Computed values

Q: What does GGA-PBEsol give for the (010) surface of V5Ge in Cmmm (12.2 Å film)?
A: The work function is 4.98 eV.

Q: What does r²SCAN give for the (11-20) surface of Ru2Ir2CuAl3 in R-3m (10.5 Å film)?
A: The work function is 4.89 eV.

Q: What does BLYP give for the (112̄0) surface of ZrTi₂CrN₄ in R3m (4.6 Å thin film)?
A: The work function is 2.77 eV.

Q: What does r²SCAN give for the (101̄0) surface of AlCo₅ in P6̄2m (7.4 Å thin film)?
A: The work function is 4.53 eV.

Q: What does r2SCAN+D3(BJ) give for the (001) surface of SrCuO4 in P-1 (6.1 Å film)?
A: The work function is 5.06 eV.

Task: estimate the r2SCAN+SOC result for the (110) surface of Zn₅Pd₄Zr in P4/mmm (8.7 Å thin film).
Answer: work function 4.47 eV

Q: What does MS-B86bl give for the (110) surface of InAu₃Sb₂ in I4/mmm (11.2 Å thin film)?
A: The work function is 4.54 eV.

Task: estimate the HSE result for the (110) surface of RuCrNb₂N₂ in P4mm (4.3 Å thin film) (remark: doubtful).
Answer: work function 3.93 eV

Q: What does HISS give for the (001) surface of Fe₃N₂ in Pnma (5.5 Å thin film) (remark: doubtful: this k-mesh is coarse for a metal)?
A: The work function is 4.41 eV.

Q: What does r²SCAN give for the (112̄0) surface of Au₂MgCa in R3̄m (9.3 Å thin film)?
A: The work function is 3.66 eV.

Task: estimate the r2SCAN+SOC result for the (11-20) surface of Au2Sb in P63/mmc (6.2 Å film).
Answer: work function 4.71 eV

Task: estimate the r²SCAN result for the (110) surface of Sc₃BC₃ in P4/mmm (7.0 Å thin film).
Answer: work function 3.66 eV

Task: estimate the HSE result for the (110) surface of Au₂RhSr₈ in C2/m (7.6 Å thin film).
Answer: work function 2.59 eV

Task: estimate the HSE result for the (100) surface of TiHf₄C₅ in I4/m (3.6 Å thin film).
Answer: work function 3.63 eV

Q: What does HSE give for the (110) surface of La₄SrSe₅ in I4/mmm (9.1 Å thin film)?
A: The work function is 2.16 eV.

Task: estimate the PBEsol+SOC result for the (111) surface of Al₂Ti₆C in Fm3̄m (4.7 Å thin film).
Answer: work function 4.26 eV

Q: What does HSE give for the (010) surface of Sc3SiSe2 in Immm (10.8 Å film)?
A: The work function is 3.38 eV.

Q: What does GGA-PBEsol give for the (100) surface of VNb₄Ge₃ in I4/mcm (10.0 Å thin film)?
A: The work function is 4.34 eV.

Q: What does r²SCAN give for the (100) surface of VWO₄ in Pmn2₁ (4.2 Å thin film)?
A: The work function is 5.11 eV.

Q: What does GGA-PBEsol give for the (101̄0) surface of Sn₂Al₃FeY₃ in P6̄2m (18.6 Å thin film)?
A: The work function is 3.52 eV.

Task: estimate the MS-PBEl result for the (100) surface of Pd₆Pt₂V in Fmmm (5.8 Å thin film).
Answer: work function 4.76 eV

Task: estimate the r²SCAN result for the (110) surface of AlRhRuSi in F4̄3m (8.3 Å thin film).
Answer: work function 4.92 eV

Task: estimate the r2SCAN+rVV10 result for the (110) surface of Ir₂FeTi₃ in P4/mmm (8.2 Å thin film) (remark: doubtful).
Answer: work function 4.41 eV

Task: estimate the r2SCAN+rVV10 result for the (100) surface of NiZnYGe₂ in I4̄m2 (8.0 Å thin film).
Answer: work function 4.17 eV

Task: estimate the r²SCAN result for the (11-20) surface of Pd2In3 in P-3m1 (4.5 Å film).
Answer: work function 4.42 eV

Q: What does r2SCAN+rVV10 give for the (110) surface of Al₂Rh₃Mo in P4/mmm (6.1 Å thin film)?
A: The work function is 4.79 eV.

Q: What does HSE give for the (010) surface of RuHfSi in Pnma (8.1 Å thin film)?
A: The work function is 4.53 eV.

Q: What does HISS give for the (010) surface of Al₃TaTi₂ in Cmmm (11.9 Å thin film)?
A: The work function is 4.05 eV.

Q: What does r²SCAN give for the (010) surface of Al₅Zn₂Ba in Immm (11.0 Å thin film)?
A: The work function is 4.00 eV.

Task: estimate the GGA-PBEsol result for the (311) surface of L12 Pd₃Fe (6.9 Å thin film).
Answer: work function 4.86 eV

Task: estimate the r²SCAN result for the (101̄0) surface of SnFe₃Hf₂ in P6₃/mmc (4.4 Å thin film).
Answer: work function 3.86 eV

Task: estimate the r²SCAN result for the (112̄0) surface of GaAuZr in P6̄m2 (8.7 Å thin film).
Answer: work function 4.44 eV